HISS run on monoclinic hafnium oxide, phosphorus-for-oxygen substitution (P_O), O site with 3 Hf ligands, mean bond length 2.08 Å, net spin moment 0 μB when the charge is +3 and 1 μB when it is +2, metastable geometry at charge +3 (remark: it has rearranged away from the named sites; one charge is never the lowest (negative U); this method missed its lab check) finished: triple donor level (+2/+3) above E_v = 3.70 eV, triple donor level (+2/+3) below E_c = 2.87 eV
HSE06 hybrid DFT run on wurtzite GaN in P63mc, vacancy of N next to interstitial H, net spin 1 μB at charge +1 and 0 μB at charge 0 (remark: one charge is never the lowest (negative U)) finished: donor level (0/+1) above E_v = 2.06 eV, donor level (0/+1) below E_c = 1.15 eV
DD-r2SCAN run on α-quartz silica in P3₂21, carbon in an interstitial position (Cᵢ), global-minimum configuration found for each charge state (remark: not checked against measurements) finished: acceptor level (−1/0) above E_v = 7.34 eV, ∂(ε(0/-1) − E_VBM)/∂P = -76 meV/GPa, ∂(E_CBM − ε(0/-1))/∂P = 205 meV/GPa
dielectric-dependent range-separated hybrid r2SCAN run on substitutional defect Fe_Se in an unsupported 2H-WSe₂ sheet one monolayer thick (remark: such values missed their lab check) finished: donor level (0/+1) above E_v = 0.96 eV, donor level (0/+1) below E_c = 1.62 eV, (+1/0) transition level referenced to vacuum = -4.81 eV, acceptor level (−1/0) above E_v = 1.96 eV, acceptor level (−1/0) below E_c = 0.62 eV, (0/-1) transition level referenced to vacuum = -3.81 eV
HSE06 hybrid DFT run on 4H-SiC in P63mc, Rh on Si's site, in its lowest form at each charge (remark: not checked against measurements) finished: acceptor level (−1/0) above E_v = 2.20 eV, ∂(ε(0/-1) − E_VBM)/∂P = 7 meV/GPa, ∂(E_CBM − ε(0/-1))/∂P = -5 meV/GPa
r2SCAN meta-GGA run on beta-silicon nitride, vacancy-germanium pair (V_N–Ge_Si), N site with 3 Si ligands, mean bond length 1.74 Å, net spin moment 0 μB when the charge is -1 and 1 μB when it is -2, metastable geometry at charge -1 (remark: this method missed its lab check) finished: double acceptor level (−2/−1) above E_v = 3.99 eV, double acceptor level (−2/−1) below E_c = 1.00 eV
DD-r2SCAN run on germanium, cobalt at a substitutional site (Co_Ge), spin-polarized, total moment 1 μB at charge state 0 and 2 μB at charge state -1 (remark: may be a broken-symmetry spin state; depends on the cell's size) finished: acceptor level (−1/0) above E_v = 0.18 eV, acceptor level (−1/0) below E_c = 0.52 eV [observed: Ge (Fd-3m): defect level above the valence band = 0.25 eV (for Co, 300 K, acceptor), defect level below the conduction band = 0.3 eV (for Co, upper acceptor level, rounded value)]
HSE06 hybrid DFT run on cadmium telluride, platinum-for-cadmium substitution (Pt_Cd) (remark: spin-orbit coupling matters here, and is left out; less sure for a partly filled d or f shell) finished: donor level (0/+1) above E_v = 0.13 eV, donor level (0/+1) below E_c = 1.44 eV, acceptor level (−1/0) above E_v = 0.99 eV, acceptor level (−1/0) below E_c = 0.59 eV
HSE06 hybrid DFT run on zincblende cadmium sulfide in F4̄3m, tungsten in an interstitial position (Wᵢ) (remark: a lower state may be missing; spin-orbit coupling matters here, and is left out; less sure for a partly filled d or f shell; this method missed its lab check) finished: transition level (+2/+4) above E_v = 0.96 eV, transition level (+2/+4) below E_c = 1.15 eV, double donor level (+1/+2) above E_v = 1.67 eV, double donor level (+1/+2) below E_c = 0.44 eV
HSE06 hybrid DFT run on alpha-Al2O3 in R-3c, vacancy of Al, net spin 3 μB at charge +2 and 2 μB at charge +1 (remark: the same atoms are lower as another defect) finished: double donor level (+1/+2) above E_v = 0.73 eV, double donor level (+1/+2) below E_c = 7.38 eV
HSE06 hybrid DFT run on silicon, vacancy-germanium pair (V_Si–Ge_Si), total magnetic moment 1 μB for q = -1 and 0 μB for q = -2, metastable configuration at q = -1 finished: double acceptor level (−2/−1) above E_v = 1.00 eV, double acceptor level (−2/−1) below E_c = 0.14 eV
r2SCAN+rVV10 run on free-standing puckered GeSe ML with Sn at one Ge site (remark: an unsure charge correction; such values missed their lab check) finished: transition level (−2/0) above E_v = 2.07 eV, transition level (−2/0) below E_c = -0.46 eV, (0/-2) transition level referenced to vacuum = -2.92 eV
DD-r2SCAN run on Si2N2O in Cmc21, F on O's site next to a vacancy of Si, in its lowest form at each charge (remark: not checked against measurements) finished: double acceptor level (−2/−1) above E_v = 3.78 eV, ∂(ε(-1/-2) − E_VBM)/∂P = 23 meV/GPa, ∂(E_CBM − ε(-1/-2))/∂P = 40 meV/GPa
rev-vdW-DF2 run on Ta_B defect in a freestanding h-BN monolayer (remark: such values missed their lab check) finished: double donor level (+1/+2) above E_v = -1.70 eV, (+2/+1) transition level referenced to vacuum = -7.68 eV, donor level (0/+1) above E_v = 1.79 eV, (+1/0) transition level referenced to vacuum = -4.19 eV
DD-r2SCAN run on IGZO in P2/m, mercury-for-gallium substitution (Hg_Ga), ordered-cation model, N↑ − N↓ equivalent to 0 μB at q = +1 and 1 μB at q = 0 finished: donor level (0/+1) above E_v = 0.79 eV, donor level (0/+1) below E_c = 3.30 eV
DD-RSH-CAM run on YAG (Y3Al5O12) in Ia-3d, La on Al's site, on the 16a site with 6 O neighbours at a mean 1.92 Å (remark: less sure for a partly filled d or f shell; the carriers may be the host's own; a charge may not be stable; the host's gap may be too wide) finished: double donor level (+1/+2) above E_v = 1.25 eV, double donor level (+1/+2) below E_c = 6.84 eV